compound & method & remark & Gibbs free energy of reaction at 500 K and 1 bar [kJ/mol] & Gibbs free energy of reaction at 700 K and 1 bar [kJ/mol] \\
\hline
the gas-phase reaction Ni(CO)3(NH3) → Ni(CO)2(NH3) + CO & ωB97M-V//PBE0-D3(BJ) & this method missed its lab check; unsure, as CCSD(T) disagrees & 12 & -21 \\